First-principles data

Formula, Symmetry, Case, Theory, ΔE_f [eV per atom]
LaMn4Si2, #136, -, r2SCAN, -0.4
K2PbIn2O6, #63, -, r2SCAN, -1.6
chalcopyrite-type NaPN2, -, -, HSE06, -0.7
YCoGe2, #63, -, r2SCAN, -0.6
NaGdTi2O6, #31, -, HSE06, -3.1
MgFeGe2O6, #15, -, r2SCAN+U, -2.1
ScAlCO, #186, -, r2SCAN, -1.9
Ba2CaSi4B2O14, I-42m, -, r2SCAN, -3.1
Ca2ZrO4, #55, -, r2SCAN, -3.5
BaY2F8, I222, -, r2SCAN, -4.4
Ti2TaMo2, #139, -, r2SCAN+rVV10, -0.1
ZrMnOs, #74, -, r2SCAN, -0.4
MoMn2B4, Immm, -, r2SCAN, -0.4
Sc3CoO, Cmcm, no spin, r2SCAN, -1.4
Na3FeO3, #14, -, r2SCAN, -1.7
Nd3RuO7, Amm2, -, r2SCAN, -2.9